- 4H-carborundum, Cu incorporated on the Si sublattice (Cu_Si), 4H phase, Si h-site, charge q = 0, 3 unpaired spins: HSE06 (remark: from a small supercell, whose images affect the defect strongly) on-site force constant of Cu along the softest direction 9.8 eV/Å², Cu self-force constant in the principal direction of intermediate stiffness 10.4 eV/Å², on-site IFC of Cu (stiffest axis) 10.4 eV/Å²